Computed values

## monoclinic MgAl₂SiN₄ [P2₁]
DFT-r2SCAN results
mass per unit volume: 3.21 g/cm3
energy relative to competing phases: 43 meV/atom
cohesive energy (E_coh): 5.55 eV per atom

## rhombohedral aluminum carbide
Boltzmann equation in r2SCAN results
relative coherence contribution to the lattice thermal conductivity at room temperature (BTE, r2SCAN): 1.19 %
ratio of κL in the most conductive direction to that in the least conductive at room temperature (Boltzmann transport, r²SCAN): 1.01
lattice contribution to the thermal conductivity along the least conducting axis at room temperature, calculated by solving the BTE with the r²SCAN functional: 28.27 W/mK
average phonon linewidth-to-frequency ratio at room temperature from the Boltzmann transport equation with r2SCAN: 1.21 %
average lattice thermal conductivity at room temperature (r2SCAN): 28.46 W/mK

## tetragonal BaZn₂Ga₂ [I4/mmm], treated as non-magnetic
DFT-r2SCAN results
volume: 21.9 Å3/atom

## hexagonal CaRh₃Ga₂ [P6/mmm]
DFT-PBEsol results
ρel-ph (T = 300 K, lowest-resistivity direction): 9.69 micro-ohm cm
electrical resistivity anisotropy ratio (max/min): 9.11
ρph(77 K) from Ziman's resistivity formula: 5.14 micro-ohm cm
phonon-limited TCR at room temperature: 0.344 % per K
electron momentum relaxation time at room temperature (Drude model): 7.5 fs
DFT-PBEsol intraband plasma frequency: 5.22 eV

## orthorhombic Na₃Cu₃SeS₂ [Pmmn]
r2SCAN+rVV10 results
mass per unit volume: 4.37 g/cm3
energy relative to competing phases: 49 meV/atom
cohesive energy (E_coh): 3.48 eV per atom

## tetragonal Mg₄PtCu [I422]
DFT-r2SCAN results
volume: 18.1 Å3/atom

## orthorhombic Sr₂Pb [Pnma]
DFT-HSE06 results
calculated energy gap: 0.08 eV

## monoclinic Cu₂Ge₃O₈ [C2/m]
HSE06, on the structure from r2SCAN+U results
electronic contribution to the dielectric constant: 3.87

## orthorhombic GaAl₄P₅ [Cmc2₁]
DFT-HSE06 results
calculated minimum direct band gap: 2.55 eV
calculated energy gap including spin-orbit interaction: 2.50 eV

## monoclinic WSiO₅ [C2/c]
r2SCANh results
enthalpy of formation: -2.54 eV per atom

## orthorhombic Sr₂CdBiAs [Cmc2₁], (0 1 1) face
r2SCAN+rVV10 results
remark: may be polar
E_surf: 0.70 J/m^2

## trigonal PtGe₂O₆ [P3̄1m], temperature: 300
DFT-r2SCAN results
max. principal κL (300 K, BTE, r2SCAN): 51.31 W/mK
mean κ_lat at room temperature with no phonon–isotope scattering (r2SCAN phonon BTE): 51.35 W/mK
four-phonon scattering rate of heat-carrying phonons normalized to their total rate at room temperature (Boltzmann equation, r2SCAN functional): 1.6 %
r2SCAN BTE mean free path Λ50 at 50% thermal conductivity accumulation at room temperature: 145.8 nm
lattice contribution to the thermal conductivity along a at room temperature (Boltzmann transport, r2SCAN functional): 48.84 W/mK
κph(300 K) parallel to b from the Peierls–Boltzmann equation at the r²SCAN level: 48.84 W/mK

## half-Heusler ZrCoAs
DFT-r2SCAN results
magnetic moment per atom: 0.00 μ_B/atom

## CsK4Ba [P-3m1]
r2SCAN, from the Fermi surface results
mean free-carrier plasma frequency ωpl: 3.03 eV

## Hf2B2Bi [P-6m2]
DFT-r2SCAN results
magnetic moment per atom: 0.00 μ_B/atom

## hexagonal Li₂MgB₃ [P6₃/mmc]
rev-vdW-DF2 results
volume: 11.1 Å3/atom

## tetragonal BiPtO [P4/nmm]
r2SCAN, with independent particles results
imaginary part of the film's refractive index at 193 nm: 1.78
n_film(193 nm): 1.55
thickness giving an optical density (OD) of 3 at a wavelength of 193 nm: 61 nm

## monoclinic Zn₂SiO₄ (zinc silicate) [Pc]
DFT-r2SCAN results
electronic contribution to the dielectric constant: 3.01
minimum optical phonon frequency at q = 0: 100 cm-1
highest phonon frequency at Γ with the non-analytical term correction: 997 cm-1
average frequency of the IR-active modes: 298 cm-1

## orthorhombic Pt₂TiO₆ [Pbcn]
r2SCAN+U results
K0: 239 GPa

## tetragonal In₂AlAs₃ [I4̄m2]
HSEsol results
magnetic moment per atom: 0.00 μ_B/atom

## hexagonal Cu₂HfO₃ [P6₃cm]
DFT-HSE06 results
remark: with a line 81% as strong at 616 cm⁻¹
frequency ω of the mode with the highest IR intensity at the HSE06 level: 312 cm-1

## HfTiSnO6 [P21/c]
DFT-r2SCAN results
calculated energy gap: 3.27 eV

## tetragonal Pd₂PtAl₆ [P4/mmm]
DFT-r2SCAN results
width of the photon-energy interval showing hyperbolic behaviour: 0.00 eV
CIELAB chroma C*ab: 31
lightness in CIE L*a*b* colour space: 86
a* value: -2
color coordinate b*: 31
lowest of the three principal plasma energies: 6.64 eV

## rhombohedral Ta₄C₃SCl [R3m], (0001) face
DFT-PBEsol results
E_surf: 0.07 J/m^2

## tetragonal YCuF₄ [P4/nbm]
DFT-r2SCAN results
enthalpy of formation: -3.29 eV per atom

## tetragonal BeAl₂SiN₄ [I4̄]
r2SCAN, of the electrons alone, at long wavelengths results
birefringence δ: 0.000
refractive index n: 2.066

## rhombohedral Tl₃GeTe₃ [R3̄]
r2SCAN+rVV10 results
enthalpy of formation: -0.27 eV per atom

## orthorhombic CuFeTeSe [Pmm2]
DFT-HSE06 results
calculated minimum direct band gap: 0.98 eV

## orthorhombic Sb₂TeSe₂ [Pnma], temperature: 600, bands: hse06, carriers: electrons, doping: 19
strained cells' levels (r2SCAN, without spin-orbit coupling) results
CBM deformation potential E_def: 2.5 eV

## Rb3KTe4 [Pbam]
r2SCAN+rVV10 with independent particles and HSE06's gap results
difference in optical absorption threshold between polarizations: 1.34 eV
ε∞ (IPA): 5.49
photovoltaic efficiency limit for an absorber thickness of 500 nm: 19.1 %
linear absorption coefficient at a wavelength of 589 nm: 9.78 per μm

## cubic Al₇Si [Fm3̄m]
DFT-r2SCAN results
enthalpy of formation: 0.08 eV per atom

## tetragonal ThSiO₄ (thorium silicate) [I4₁/a]
DFT-HSE06 results
calculated energy gap: 6.76 eV